{"formula": "tetragonal rutile SnO2", "case": "interstitial tungsten atom", "xc": "DD-RSH-CAM", "remark": "a lower state may be missing; spin-orbit coupling matters here, and is left out; less sure for a partly filled d or f shell; an unsure finite-size correction; a charge may not be stable; the host's gap may be too wide; the guest may have taken a host atom's site; this method missed its lab check", "E(5+/6+) - E_VBM [eV]": 1.94, "E_CBM - E(5+/6+) [eV]": 2.20}
{"formula": "through-layer S divacancy on neighbouring sites of the two faces of free-standing single-layer 1T-PtS2", "xc": "HSE06", "remark": "the defect holds the carrier little better than the perfect sheet does; an unsure charge correction; such values missed their lab check", "E(+/2+) - E_VBM [eV]": -0.20, "E_CBM - E(+/2+) [eV]": 2.89, "vacuum-referenced (+2/+1) charge transition level [eV]": -7.21}
{"formula": "vanadium atom replacing one tungsten atom in a freestanding 2H-phase WSe2 monolayer biaxially stretched by 2%", "xc": "r²SCAN+rVV10", "remark": "such values missed their lab check", "E(-/0) - E_VBM [eV]": 0.55, "E_CBM - E(-/0) [eV]": 0.90, "vacuum-referenced (0/-1) charge transition level [eV]": -4.88}
{"formula": "N on an inner site of S in free-standing monolayer TiS3", "xc": "dielectric-dependent range-separated hybrid r²SCAN", "remark": "such values missed their lab check", "E(0/+) - E_VBM [eV]": 0.20, "E_CBM - E(0/+) [eV]": 1.31, "vacuum-referenced (+1/0) charge transition level [eV]": -5.83, "E(-/0) - E_VBM [eV]": 0.90, "E_CBM - E(-/0) [eV]": 0.61, "vacuum-referenced (0/-1) charge transition level [eV]": -5.13}
{"formula": "in-layer Se interstitial in free-standing GaSe monolayer", "xc": "dielectric-dependent range-separated hybrid r²SCAN", "remark": "the defect holds the carrier little better than the perfect sheet does; a charge is only barely stable; such values missed their lab check", "E(+/2+) - E_VBM [eV]": 0.14, "E_CBM - E(+/2+) [eV]": 3.60, "vacuum-referenced (+2/+1) charge transition level [eV]": -6.65, "E(0/+) - E_VBM [eV]": 0.30, "E_CBM - E(0/+) [eV]": 3.43, "vacuum-referenced (+1/0) charge transition level [eV]": -6.49}
{"formula": "Mg_W defect in a free-standing 2H-WS2 monolayer", "xc": "rev-vdW-DF2", "remark": "such values missed their lab check", "E(2-/-) - E_VBM [eV]": 1.93, "E_CBM - E(2-/-) [eV]": -0.07, "vacuum-referenced (-1/-2) charge transition level [eV]": -4.00}
{"formula": "Hf adatom on freestanding monolayer 1T-SnS2", "xc": "HSE06", "remark": "depends on the cell's size; the same atoms are lower as another defect; such values missed their lab check", "E(0/+) - E_VBM [eV]": 1.93, "E_CBM - E(0/+) [eV]": 0.59, "vacuum-referenced (+1/0) charge transition level [eV]": -5.51}
{"formula": "zinc-blende SiGe", "case": "manganese substitutional on silicon, atomically ordered alloy, net magnetization 4 μB/cell (q = -1), 5 μB/cell (q = -2)", "xc": "r2SCAN", "remark": "this method missed its lab check", "E(2-/-) - E_VBM [eV]": 0.63, "E_CBM - E(2-/-) [eV]": 0.14}
{"formula": "ferroelectric LiTaO3", "sg": "R3c", "case": "Sn on Ta's site", "xc": "DD-RSH-CAM", "remark": "this method missed its lab check", "E(-/0) - E_VBM [eV]": 1.92, "E_CBM - E(-/0) [eV]": 4.70}
{"formula": "H adatom on freestanding monolayer 1T-HfSe2", "xc": "dielectric-dependent range-separated hybrid r²SCAN", "remark": "depends on the cell's size; the same atoms are lower as another defect; one charge is never the lowest in HSE06 (negative U); such values missed their lab check", "E(-/0) - E_VBM [eV]": 1.31, "E_CBM - E(-/0) [eV]": 0.75, "vacuum-referenced (0/-1) charge transition level [eV]": -5.19}
{"formula": "monoclinic HfO2", "case": "calcium substitutional on hafnium", "xc": "r²SCAN with HSE06 band edges + a polaron self-interaction correction", "remark": "a charge may not be stable; the host's gap may be too narrow; the carriers probably lie mostly on the host's atoms", "E(2-/-) - E_VBM [eV]": 1.18, "E_CBM - E(2-/-) [eV]": 4.50}
{"formula": "monoclinic ZrO2", "case": "barium substitutional on zirconium", "xc": "r²SCAN with HSE06 band edges", "remark": "a charge may not be stable; the carriers may be the host's own; the host's gap may be too narrow; the carriers probably lie mostly on the host's atoms", "E(+/2+) - E_VBM [eV]": 0.16, "E_CBM - E(+/2+) [eV]": 5.04}
{"formula": "N on O's site in amorphous In-Ga oxide (In:Ga = 2:1)", "case": "at an O site originally bonded to Ga at 1.87 Å, Ga at 1.89 Å, In at 2.41 Å, In at 2.47 Å", "xc": "HSE06", "remark": "a learned potential made the glass; not checked against measurements, and a related check on crystals missed; one site in one model", "E(-/+) - E_VBM [eV]": 1.10}
{"formula": "extra Ga atom in methyl-doped organosilicate glass (SiCOH) at one CH3 to three Si", "case": "averaged over cells with only the lowest-energy site of each counted", "xc": "PBEsol on r²SCAN geometries", "remark": "not checked against measurements; the glass is a bond-switching model", "E(0/+) - E_VBM [eV]": 4.26}
{"formula": "diamond (C)", "case": "nickel on a lattice site, spin magnetic moments of 0 and 1 μB in charge states +2 and +1, respectively", "xc": "HSE06", "E(+/2+) - E_VBM [eV]": 0.24, "E_CBM - E(+/2+) [eV]": 5.05}
{"formula": "rutile TiO2", "case": "interstitial nickel atom", "xc": "HSE06", "remark": "a lower state may be missing; less sure for a partly filled d or f shell; the host's gap is unsure; this method missed its lab check", "E(3+/4+) - E_VBM [eV]": 0.82, "E_CBM - E(3+/4+) [eV]": 2.58, "E(2+/3+) - E_VBM [eV]": 1.45, "E_CBM - E(2+/3+) [eV]": 1.96}